DFT results

Formula; Space group; System; Theory; Remark; Net magnetic moment [μB/atom]; experiment
VZrSe4; -; sheet, +2.4% biaxial strain in its plane; PBE; -; 0.18; -
fcc nickel; -; -; PBEsol; -; 0.60; saturation moment per atom = 0.6 μB (bulk value)
CoZnO2; R-3m; starting from the R-3m structure; PW91; not the ground state; 0.75; -
MnRhCd2; Fm-3m; under 4.5 GPa; PBE; -; 0.90; -
LiCr3O8; Pnnm; +2% uniaxial strain parallel to [001]; r2SCAN0; not the ground state; 0.25; -
BiNiWO6; C2/m; -; r2SCAN; -; 0.24; -
MnFeNi2; Pmmm; +2% biaxial strain in the (100) plane; RPBE; -; 1.90; -
monoclinic Cr3Se4; -; -0.8% uniaxial strain parallel to [010]; PBE; -; 1.42; -
Co; Fm-3m; -; WC+SOC; -; 1.60; saturation moment per atom = 1.8 μB (fcc)
K2AgMnF6; Fm-3m; -; SCAN; -; 0.40; -
CuCdC2O6; R-3; -; PBE; -; 0.10; -
SrCoTl4; Cmcm; -; PBE; -; 0.00; -
La3Ni2Sn7; Cmmm; -; PBE; -; 0.00; -
Ti2CrN3; P-3m1; +6.75% shear strain between [1-100] and [0001]; LDA; -; 0.35; -
gadolinium nitride (GdN); Fm-3m; biaxial ε_∥ = -3%, (001) plane; PBE; -; 3.50; unstrained GdN (Fm-3m): saturation moment per atom = 3.5 μB
BaFe2HfO6; R3; -; PBE; -; 0.00; -
Mg3FeSi2O8; Pmc21; biaxial ε_∥ = +2%, (001) plane; RPBE; -; 0.29; -
CdMn2ZnTe4; R3m; -; SCAN; -; 1.25; -
Mn4V2O9; P-3c1; -; PBE+U; -; 0.00; -
NiPd; P-6m2; -; PBEsol; -; 0.51; -
VAlO3; R3c; spins alternating (0001) planes; PBE+U; -; 0.00; -
K2YV5O15; Cmmm; -; PBE+U; -; 0.00; -
NiAs-type manganese telluride; -; lattice fixed to that of CrTe; LDA; -; 2.02; -
MnSiO4; Cmmm; -; HSE06; not the ground state; 0.50; -